DFT results

Formula  Symmetry  System  Theory  Remark  Result
amorphous InGaZnO4 (cooled at 3 K/ps)  -  O atom (bonded to 2 In and 1 Zn; 2.15 Å from the defect) at interstitial H (charge +1; as a hydroxyl; nearest metals Zn at 2.4 Å, Zn at 2.5 Å, In at 2.6 Å, In at 2.8 Å and Ga at 3.3 Å)  r²SCAN  not checked against measurements; a learned potential made the glass; without the cell's charged background, about 0.2 eV higher per unit of positive charge; with the core hole its sign may differ  initial-state O 1s core-level binding energy shift relative to the O average in the defect-free film 0.18 eV; initial-state chemical shift of the O 1s XPS binding energy from the same atom's defect-free value 0.42 eV
OH-terminated a-SiO2, 4.1 OH/nm²  -  etch step (*O)3Si(OH) + HF(g) → (*O)3SiF + H2O(g) (HF replacing OH), initial first coordination shell of one Si: four O neighbors at 1.60, 1.63, 1.64, 1.64 Å, in-plane cell area 1.45 nm²  RPBE//r²SCAN+rVV10  r2SCAN+rVV10 missed its lab check on barriers; one patch of a glass that a learned potential made; one site of one small amorphous model; the surface is metastable, as it has a lower form  E(TS) − E(adsorbed state) 1.32 eV; apparent activation barrier relative to the separated reactants 1.04 eV; activation energy of the reverse reaction, measured from the adsorbed products 1.05 eV
CaF2 (calcium fluoride)  #225  cubic fluorite phase, [100] tensile loading, zero lateral and shear stresses  PBEsol  past the first instability in r2SCAN  σ_true at 57.5% tensile strain 39.5 GPa; σ_true at 60% tensile strain 39.1 GPa
P(CH3)2 adsorbed on Cu(111)  -  -  rev-vdW-DF2  -  Bader net charge Q_ads -0.02 e; ΔΦ_ads at an area of 0.9 nm² per adsorbate -0.85 eV; highest-frequency harmonic mode of the adsorbate 3010 cm^-1